First-principles data

Q: What does r2SCAN+rVV10 give for a shorted Hf0.5Zr0.5O2 FeCAP (Pca21 phase, (001) orientation) with CoSi2(110) on both sides (8 cation planes thick, ordered alloy, fluorite-type CoSi2 strained to fit the film, abrupt single-domain model, polarization counted from cubic fluorite, planes counted from the interface that the polarization points away from) (remark: not checked against measurements)?
A: The DOS(E_F) of cation plane 1 is 0.084 per eV per cation, the DOS(E_F) of cation plane 2 is 0.0036 per eV per cation, the DOS(E_F) of cation plane 3 is 0.00025 per eV per cation, the DOS(E_F) of cation plane 4 is 2.3e-05 per eV per cation, the DOS(E_F) of cation plane 5 is 3.6e-05 per eV per cation and the DOS(E_F) of cation plane 6 is 0.00041 per eV per cation.

Task: estimate the r2SCAN+rVV10 result for a zero-bias (short-circuit) FE-ZrO2(001) (Pca2_1) capacitor with two VO2-terminated SrVO3(001) contacts (8 cation planes thick, cubic perovskite SrVO3 strained to fit the film, abrupt single-domain model, polarization counted from cubic fluorite, planes counted from the interface that the polarization points away from) (remark: not checked against measurements; the electrode is strained by up to 6.3%; an electrode reconstructed).
Answer: DOS(E_F) of cation plane 1 0.042 per eV per cation, DOS(E_F) of cation plane 2 0.0016 per eV per cation, DOS(E_F) of cation plane 3 0.00015 per eV per cation, DOS(E_F) of cation plane 4 1.7e-05 per eV per cation, DOS(E_F) of cation plane 5 2.3e-05 per eV per cation and DOS(E_F) of cation plane 6 0.00028 per eV per cation